DFT results

- interstitial Pb in amorphous Al2O3, EF − E_VBM = Eg/2: HSE06 on r2SCAN geometries (remark: not checked against measurements; a learned potential made the glass) most stable charge state 2 e
- interstitial K in amorphous AlN, EF − E_VBM = Eg/2: HSE06 on r2SCAN geometries (remark: not checked against measurements; a learned potential made the glass) most stable charge state 1 e
- cubic elemental silicon (Fd-3m), tungsten interstitial at the 90° Shockley partial, Burgers vector 1/6⟨112⟩, line along ⟨110⟩, glide plane (111), core structure: glide set, with the double-period reconstruction, one defect per 15.4 Å of line: HSE06 on r2SCAN geometries (remark: not checked against measurements) most stable charge state (at the core, Fermi level at mid-gap) 0.00 e, most stable charge state (in the bulk, Fermi level at mid-gap) 0.00 e, transition level above the bulk valence band (+1/0, at the core) 0.33 eV, transition level above the bulk valence band (+1/0, in the bulk) 0.37 eV
- interstitial Sb in amorphous Si2N2O, EF − E_VBM = Eg/2: DFT (r2SCAN) (remark: not checked against measurements; a learned potential made the glass; the guest binds to a flaw of the glass in some cells) most stable charge state 0.00 e